Simulation summary

Calculations on the etch step (*Si)SiHCl2 + HF(g) + H2O(g) → *SiH + H2O(g) + SiHCl2F(g) (HF breaking the last Si-Si back bond, with H2O as the proton's relay) on Si(111):H (1 H per top Si) (simulation box with 1.15 nm² in-plane area) with r2SCAN+rVV10 (remark: its k-points omit Γ, so the gap may be too wide) yield a highest occupied level of the slab relative to the vacuum level before reaction of -5.32 eV, a slab LUMO energy vs. vacuum before the reaction step of -3.88 eV and a highest occupied orbital energy ε_HOMO of the slab relative to E_vac (post-step, any volatile product removed) of -5.05 eV. Calculations on substitutional N on the C site at the (3,1) single Shockley stacking fault on the (0001) plane in SiC (space group P6₃mc) (4H polytype, Zhdanov notation read towards the Si face, charge state +1) with HSE06 on r2SCAN geometries (VASP) (remark: not checked against measurements; uncertain by about 0.005 eV from the potential step across the fault) yield a segregation energy (on the site nearest the fault plane, negative if bound, from the bulk's hexagonal site, from the side of the polar fault on which the guest's energy is lower) of 0.117 eV and a segregation energy (on the lowest site near the fault, negative if bound, from the bulk's hexagonal site, from the side of the polar fault on which the guest's energy is lower) of 0.002 eV. Calculations on the reaction Si-O + NH3 → Si-NH2 + H-O of one molecule with one Si-O bond in non-crystalline silicon oxycarbide containing 9 atom % C but no H (simulation cell Si₄₂C₁₀O₆₄) (lowest among the bonds of this kind examined) with r2SCAN on r2SCAN+rVV10 geometries (remark: barely checked against measurements; the glass is a bond-switching model; probably about 0.2 eV too low, to judge by coupled cluster on molecules) yield an ETS (vs. free gas + empty glass) of -0.21 eV. Calculations on Si_Al at the Σ3 (112)[1-10] STGB in CsCl-type RuAl (substitutional at the most compressed Al site, one solute per 0.87 nm²) with DFT (r2SCAN) (remark: not checked against measurements; the host has moments that may be an artifact) yield a segregation energy relative to a substitutional site in bulk RuAl (negative = favorable segregation) of 0.09 eV. Calculations on an O atom (bonded to 3 In and 1 Ga; 3.94 Å from the defect) at interstitial H (charge +1; as a hydroxyl; nearest metals Ga at 2.4 Å, In at 2.6 Å, Zn at 2.6 Å, Ga at 2.8 Å and In at 3.1 Å) in amorphous mixed oxide of indium, gallium and zinc in the atomic proportions 3:2:1 with DFT (r2SCAN) (remark: such values missed their lab check; a learned potential made the glass) yield a ¹⁷O quadrupolar coupling constant C_Q of 2.53 MHz and a quadrupolar asymmetry of 0.86. With HISS, we obtain for Si on Ga's site with added H near the interface of amorphous Al2O3 on amorphous InGa3Zn2O8 (2.0 Å into the amorphous InGa3Zn2O8 from interface 1) (remark: one site in one model; the glass itself may hold the carrier; the passivant doesn't stay bonded at the defect; includes a wider rearrangement of the stack; its depth differs with its charge; the same calculation in HSE06 missed its lab check) a (+2/0) charge transition level above the a-InGa₃Zn₂O₈ VBM of 3.60 eV. With ωB97M-V/C-PCM//B3LYP-D4, we obtain for the HCl-induced splitting of the Si–N bond in a water-solvated silicon nitride cluster (Si(OH)₃-NHSiH₃) (1 M pre-complexed etchant, +3 explicit H2O, associative route) (remark: this method missed its lab check; ωB97M-V's Si-N barriers are far below those from measured etch rates) a Gibbs free energy of activation ΔG‡ at 25 °C for the greatest climb from the reactants or any previously reached minimum of 48.0 kJ/mol and a log10 of the Eyring rate constant per bond (s⁻¹) at 25 °C and 1 M preassociated etchant of 4.4. Calculations on the reaction B-C + H2O → B-OH + H-C of one molecule with one B-C bond in amorphous Si₂₈B₂₄N₅₄C₈H₁₀ cell representing SiBCN with 8 at.% H (at one 1.59 Å bond picked for a low transition state, with the attacked B bonded to 2 N and 1 C, and the leaving C to 3 B and 1 Si at angles of 99°, 116° and 126° to the bond, with the molecule beside it, before it reacts) with r2SCAN+rVV10 (remark: the glass is a bond-switching model) yield an atoms-in-molecules (AIM) charge on the B undergoing attack of 2.20 e, a net Bader charge on the departing C of -2.60 e, a partial charge (Bader) on the molecule's O of -1.36 e and a net Bader charge on the transferring H of 0.64 e. Calculations on the gas-phase dissociative ionization e⁻ + PhPO3H2 → Ph + PO(OH)2⁺ + 2 e⁻ (parent molecule: phenylphosphonic acid) with PBE0-D3(BJ)//ωB97X-D3(BJ) (remark: not checked against measurements) yield a thermochemical threshold at 0 K of 12.38 eV. With DFT (r2SCAN), we obtain for an O atom (bonded to 4 In at 2.14 to 2.24 Å) in amorphous In2O3 (defect-free, quenched sample 3) (remark: such values missed their lab check; a learned potential made the glass) a ¹⁷O quadrupolar coupling constant C_Q of -1.67 MHz and a quadrupolar asymmetry of 0.61. Calculations on Li on Si's site in MoSi2 (space group I4/mmm) with DFT (r2SCAN) (remark: not checked against measurements; may not be converged with the cell's size) yield a dissolution energy of Li with elemental bulk Li and Si as reference states of 0.96 eV. Calculations on a free-standing (211) film of 2 cation layers cut from antipolar orthorhombic (Pbca) HfO2 (indexed on a 10.0 × 5.2 × 5.0 Å cell, bare) with PBEsol on r2SCAN+rVV10 geometries (remark: not checked against measurements) yield a surface energy γ (mean of both faces) of 1.30 J/m2, an excess energy over the monoclinic bulk crystal (space group P21/c) of 946.7 meV per cation, a bulk energy difference ΔE, parent phase minus monoclinic (P21/c) phase of 42.3 meV per cation and a vacuum-level difference ΔE_vac between the two sides (absolute value) of 0.00 eV. Calculations on the gas-phase dissociative ionization e⁻ + ZnHMe → ZnH⁺ + CH3 + 2 e⁻ with PBE0-D3(BJ)//ωB97X-D3(BJ) (remark: not checked against measurements) yield a thermochemical threshold at 0 K of 10.95 eV. With DFT (r2SCAN), we obtain for an In atom (bonded to 5 O; 2.87 Å from the defect) at interstitial H (charge -1; as H on metal; nearest metals Ga at 1.6 Å, Ga at 2.5 Å, Ga at 2.5 Å, In at 2.9 Å and Ga at 3.2 Å) in amorphous InGaO_x (In/Ga = 1/1) (remark: not checked against measurements; a learned potential made the glass; usually not the lowest form at this charge; without the cell's charged background, about 0.2 eV higher per unit of positive charge; with the core hole its sign may differ) an initial-state ΔBE(In 1s) vs. the In mean in the defect-free film of -0.10 eV and an In 1s binding energy shift without final-state effects, relative to the same atom in the absence of the defect of 0.05 eV. Calculations on an As dopant on a Mg site (As_Mg) in rutile MgF₂ (space group P4₂/mnm) (under the most favourable growth conditions for the dopant, Δμ_As = 0 eV and Δμ_Mg = -5.46 eV relative to the elemental phases) with r2SCAN with HSE06 band edges (remark: not checked against measurements) yield a formation energy at the VBM for charge state +1 of -2.82 eV, a formation energy at the VBM for charge state 0 of 3.27 eV, a formation energy at the VBM for charge state -1 of 10.78 eV, a formation energy at the VBM for charge state -2 of 18.92 eV and a formation energy with the Fermi level at midgap of 1.92 eV. With hybrid DFT (HSE06), we obtain for Hg on Zr's site in monoclinic ZrO2 (space group P21/c) (net spin 0 μB at charge 0 and 1 μB at charge -1, in a metastable form at charge -1) (remark: one charge is never the lowest (negative U); the host also self-traps holes; such values missed their lab check) an emission FWHM at 0 K for hole capture in charge state -1 of 0.46 eV. With transition-state theory on optB88-vdW//r2SCAN+rVV10, we obtain for tetrakis(dimethylamido)hafnium adsorbed on a full inhibitor layer of 1,2,4-triazole (bound by triazole → C2H3N3*; 2.7 per nm²) on bare W(110) (1.48 nm² cell) (remark: not checked against measurements; with estimated vibrations) an Arrhenius parameter Ea of molecular desorption at 250 °C of 1.59 eV, a log10 of the molecular desorption rate constant in s⁻¹ at 150 °C of 4.7, a log10 of the molecular desorption rate constant in s⁻¹ at 250 °C of 8.4 and a log10 of the molecular desorption rate constant in s⁻¹ at 350 °C of 10.8. With r2SCAN on HSE06 geometries, we obtain for La on Hf's site in HfZrO4 (space group Pc) (polar orthorhombic phase, Hf and Zr in alternate (001) planes, charge +1, spin 1, about C1 symmetry, nucleus: La with 8 O at 2.29 to 3.04 Å, part of the defect, 4.7 Å from the atom with the most spin) (remark: a lower, rearranged state exists; the defect's images may have set the spin's place) a Voronoi spin population of the atom of 0.044 electrons. With ωB97M-V/C-PCM//B3LYP-D4, we obtain for the cleavage of the Si–Br bond in SiH₃-Br by aqueous HF (microsolvated by 3 extra waters, 1 mol/L etchant, associative route) (remark: this method missed its lab check) a ΔG(separated reactants → reactant complex) at 25 °C of 26.7 kJ/mol, a G_rel of the 1st TS (Si–F formation with 2-fold H transfer, 25 °C, separated reactants as reference) of 29.7 kJ/mol, a G(adduct intermediate) − G(separated reactants) at 25 °C of -5.1 kJ/mol and a relative Gibbs energy of the post-reaction complex (25 °C, separated reactants as zero) of -23.8 kJ/mol. With hybrid DFT (HSE06), we obtain for a pair made of a vacancy on the N sublattice and a vacancy on the Si sublattice (V_N–V_Si) in sinoite (Si₂N₂O) (global-minimum configuration found for each charge state) (remark: not checked against measurements) a relaxation volume in charge state 0 of -16.9 Å3. Calculations on Si-terminated TiSi(210) (lattice constants b < c < a) with adsorbed SiClI₃ with RPBE//rev-vdW-DF2 (remark: the same calculation in rev-vdW-DF2 missed its lab check on binding energies; an adsorbate has partly split; some starts fell apart, so it may be short-lived) yield a harmonic Gibbs free energy of adsorption at 10 Pa and 200 °C of 0.49 eV, a harmonic Gibbs free energy of adsorption at 10 Pa and 300 °C of 0.74 eV and a harmonic Gibbs free energy of adsorption at 10 Pa and 400 °C of 1.00 eV. Calculations on a vacancy of Al next to a vacancy of N in wurtzite AlN (space group P63mc) (charge +3, spin 3/2, about Cs symmetry, nucleus: Al with 4 N at 1.87 to 1.88 Å, 1.88 Å from the atom with the most spin) with PBEsol on HSE06 geometries (remark: a state with opposed spins is lower; the ground state is unsure) yield a ²⁷Al quadrupolar coupling constant of -2.24 MHz and a Voronoi spin population of the atom of 0.003 electrons. With r2SCAN+rVV10, we obtain for Hf(NMe2)4 adsorbed on fluorinated β-Ga2O3(010), with 2.9 terminal F and 8.7 bridging F per nm² (coverage 0.73 × 10¹⁴ cm⁻², molecular state) (remark: the surface is metastable, as it has a lower form; a bond of the surface opens) a slab deformation energy of 2.15 eV, an adsorbate strain energy (distortion/interaction analysis) of 1.79 eV, an interaction energy between the distorted adsorbate and distorted surface of -7.95 eV and a nonlocal dispersion contribution to the adsorption energy of -0.98 eV. With ωB97M-V without VV10//ωB97X-D3(BJ), we obtain for gaseous PEt3 (name: triethylphosphine) a molecular dipole moment of 1.24 D.